Computed values

[r2SCAN] Co3Ga2SnGe (space group C2/c, no. 15), FM: density of states within about 0.4 eV of the Fermi level = 0.429 states/eV per atom, spin polarisation near the Fermi level = -8.90 %, largest spin moment on one atom = 0.894 μB
[HSE06] KScC2O6 (space group R-3, no. 148), using the KTlC2O6 cell parameters: mean electron effective mass = 1.29 m_e
[PBEsol] CaZnBiSb (space group I4/mmm, no. 139): volume = 25.5 Å³/atom
[r2SCAN] Sn2Ge2SeTe3 (space group Cm), +1.5% shear strain between [010] and [001]: energy relative to the unstrained cell = 0.603 meV/atom, shear stress = 0.432 GPa
[GFN1-xTB (tight binding)] MoCo3Si4 (space group R3, no. 146), biaxially strained by +3% in the (10-10) plane: energy relative to the unstrained cell = 2.698 meV/atom, mean in-plane stress, positive in tension = 1.327 GPa
[PET-MAD-S 1.6 (machine-learned potential)] RaP2O6 (space group P-31m, no. 162), using the RaAs2O6 cell parameters: shear modulus (Hill average) = 57.85 GPa, Young's modulus (Hill average) = 137.6 GPa, elastic constant C11 = 194.5 GPa, elastic constant C12 = 32.64 GPa, elastic constant C13 = 27.68 GPa, elastic constant C33 = 118.6 GPa
[HSE06] CsCaSbCl6 (space group P312): mean electron effective mass = 1.24 m_e
[r2SCAN] CaV2O6 (space group P4/mmm), on the lattice of CaTa2O6 (remark: doubtful: the gap is so narrow that the bands may be crossed or inverted): calculated band gap = 0.14 eV